First-principles data

Formula, Symmetry, System, Theory, Remark, Result
monoclinic zirconia, "P21/c, no. 14", Ga-Al pair (Ga_Zr–Al_Zr), HSE, the host may rearrange around Al_Zr–Ga_Zr(+2); the host may rearrange around Al_Zr(+1); the host may rearrange around Ga_Zr(+1), binding energy (positive if they attract) (Al_Zr(+1) + Ga_Zr(+1) → Al_Zr–Ga_Zr(+2)) 1.64 eV
wurtzite gallium nitride, -, Sn-O pair (Sn_Ga–O_N), HSE, -, binding energy (positive if they attract) (O_N(+1) + Sn_Ga(+1) → O_N–Sn_Ga(+2)) -0.73 eV; binding energy (positive if they attract) (O_N(+1) + Sn_Ga(+1) + 2 e⁻ → O_N–Sn_Ga(0)) 0.77 eV
α-quartz silica, -, Sn-Mg pair (Sn_Si–Mg_Si), HSE, the host may rearrange around Mg_Si–Sn_Si(+2); the host may rearrange around Mg_Si(+1); a lower state of Mg_Si(+1) may be missing, binding energy (positive if they attract) (Fermi level at the valence band's top) 0.71 eV
cassiterite (tin dioxide), -, vacancy-Nb pair (v_O–Nb_Sn), PBE0, -, binding energy (positive if they attract) (Nb_Sn(+1) + v_O(+2) → Nb_Sn–v_O(+3)) -0.57 eV; binding energy (positive if they attract) (Nb_Sn(+1) + v_O(0) → Nb_Sn–v_O(+1)) -0.22 eV
hafnium oxide, "Pca21, no. 29", vacancy-Si pair (v_Hf–Si_Hf), PBE0, the host may rearrange around Si_Hf–v_Hf(0); v_Hf(0) can rearrange into a lower defect; the host may rearrange around v_Hf(0); v_Hf can rearrange into a lower defect, binding energy (positive if they attract) (Si_Hf(0) + v_Hf(0) → Si_Hf–v_Hf(0)) 1.29 eV
ordered Hf0.5Zr0.5O2, "Pc, no. 7", "Y-Al pair (Y_Hf–Al_Hf), ordered alloy phase", HSE, the host may rearrange around Al_Hf–Y_Hf(0), binding energy (positive if they attract) (between neutral defects) 1.34 eV
4H-silicon carbide, -, C-Ge pair (C_i–Ge_Si), HSE, -, binding energy (positive if they attract) (Fermi level at the valence band's top) -0.10 eV; binding energy (positive if they attract) (Fermi level at mid-gap) -0.18 eV; binding energy (positive if they attract) (Fermi level at the conduction band's bottom) -0.20 eV; binding energy (positive if they attract) (between neutral defects) -0.28 eV
diamond cubic silicon, -, C-Te pair (C_i–Te_Si), r²SCAN, the host may rearrange around Te_Si–C_i(+1), binding energy (positive if they attract) (Te_Si(+1) + C_i(0) → Te_Si–C_i(+1)) 1.12 eV
zinc-blende GaAs, F-43m, Ga on As's site next to interstitial H, HSE, -, binding energy (positive if they attract) (Ga_As(0) + H_i(+1) → Ga_As–H_i(+1)) 1.10 eV; binding energy (positive if they attract) (Ga_As(-1) + H_i(+1) → Ga_As–H_i(0)) 1.35 eV; binding energy (positive if they attract) (Ga_As(-2) + H_i(+1) → Ga_As–H_i(-1)) 1.64 eV
alpha-Al2O3, R-3c, Mg on Al's site next to Ti on Al's site, HSE, -, binding energy (positive if they attract) (Mg_Al(0) + Ti_Al(+1) → Mg_Al–Ti_Al(+1)) 0.20 eV; binding energy (positive if they attract) (Mg_Al(-1) + Ti_Al(+1) → Mg_Al–Ti_Al(0)) 0.57 eV; binding energy (positive if they attract) (Mg_Al(-1) + Ti_Al(0) → Mg_Al–Ti_Al(-1)) 0.10 eV; binding energy (positive if they attract) (Mg_Al(-1) + Ti_Al(-1) → Mg_Al–Ti_Al(-2)) -0.46 eV
beta-gallium oxide, -, Hf-Fe pair (Hf_Ga–Fe_Ga), PBE0, -, binding energy (positive if they attract) (Fe_Ga(0) + Hf_Ga(+1) → Fe_Ga–Hf_Ga(+1)) 0.05 eV; binding energy (positive if they attract) (Fe_Ga(-1) + Hf_Ga(+1) → Fe_Ga–Hf_Ga(0)) 0.62 eV
IGZO, "P2/m, no. 10", "vacancy-Si pair (v_In–Si_Ga), ordered alloy phase", r²SCAN, Si_Ga–v_In can rearrange into a lower defect, binding energy (positive if they attract) (Si_Ga(+1) + v_In(-2) → Si_Ga–v_In(-1)) 0.81 eV; binding energy (positive if they attract) (Si_Ga(+1) + v_In(-3) → Si_Ga–v_In(-2)) 1.06 eV
hexagonal lanthanum oxide, "P-3m1, no. 164", vacancy-Al pair (v_O–Al_La), HSE, -, binding energy (positive if they attract) (Fermi level at the host's own trapped hole's level) 0.03 eV; binding energy (positive if they attract) (Fermi level at mid-gap) 0.46 eV; binding energy (positive if they attract) (Fermi level at the conduction band's bottom) 0.02 eV; binding energy (positive if they attract) (between neutral defects) 0.07 eV